DFT results

r2SCAN+SOC predicts that conduction electrons in Bi₂TeS₂ in No. 160 (remark: The undoped crystal's own electrons and holes change the coefficient by 10 μV/K or more up to 10¹⁹ per cm³ at 600 K and up to 10¹⁹ at 900 K, and the second set's often at heavier doping and lower temperature too. Those values hang on the gap, and on giving electrons and holes the same relaxation time. r2SCAN usually makes a gap too narrow. HSE06 gives these bands a gap of 0.31 eV) has a thermoelectric power at 600 K and a carrier density of 1e+18 cm⁻³ of -111 μV/K, a thermoelectric power at 600 K and a carrier density of 1e+19 cm⁻³ of -190 μV/K and a thermoelectric power at 600 K and a carrier density of 1e+20 cm⁻³ of -104 μV/K.
DFT (r2SCAN) gives wurtzite-derived Zn₂PN₃ (at T = 600 K) an a-axis phonon thermal conductivity κph of 13 W/(m·K), a b-direction phonon thermal conductivity kph of 12 W/(m·K) and a lattice thermal conductivity along the c axis of 15 W/(m·K).
DFT (r2SCAN) gives Ce₄NS₃Cl₃ in No. 36 a mean atomic volume of 24.0 Å^3/atom.
DFT (r2SCAN) predicts that K₂Mg₂Si₂O₇ in No. 162 (at T = 600 K) has a median phonon MFP for thermal transport of 6.7 nm, a median group velocity of heat-carrying phonons of 4.1 km/s and a median lifetime of the phonons responsible for heat conduction of 1.7 ps.
r2SCAN+SOC gives holes in TlHCO₂ in No. 52 a thermoelectric power at 900 K and a carrier density of 1e+18 cm⁻³ of 710 μV/K, a thermoelectric power at 900 K and a carrier density of 1e+19 cm⁻³ of 512 μV/K, a thermoelectric power at 900 K and a carrier density of 1e+20 cm⁻³ of 315 μV/K and a thermoelectric power at 900 K and a carrier density of 1e+21 cm⁻³ of 130 μV/K.
DFT (r2SCAN) predicts that Sr₂LaNbN₄ in No. 31 has a refractive index for light polarized along the a axis of 2.416, a refractive index for light polarized along the b axis of 2.266 and an index of refraction for c-polarized light of 2.375.
r2SCAN+SOC gives holes in LaAgO₂ in No. 194 a thermoelectric power at room temperature and a carrier density of 1e+18 cm⁻³ of 758 μV/K, a thermoelectric power at room temperature and a carrier density of 1e+19 cm⁻³ of 560 μV/K, a thermoelectric power at room temperature and a carrier density of 1e+20 cm⁻³ of 362 μV/K and a thermoelectric power at room temperature and a carrier density of 1e+21 cm⁻³ of 172 μV/K.
DFT (r2SCAN) predicts that PbTi₃O₇ in No. 11 has an orientation-averaged linear CTE (100 K) of 4.7 ×10⁻⁶ K⁻¹, an orientation-averaged linear CTE (200 K) of 7.7 ×10⁻⁶ K⁻¹, an orientation-averaged linear CTE (300 K) of 9.1 ×10⁻⁶ K⁻¹, an orientation-averaged linear CTE (400 K) of 9.9 ×10⁻⁶ K⁻¹, an orientation-averaged linear CTE (500 K) of 10.3 ×10⁻⁶ K⁻¹ and an orientation-averaged linear CTE (700 K) of 10.7 ×10⁻⁶ K⁻¹.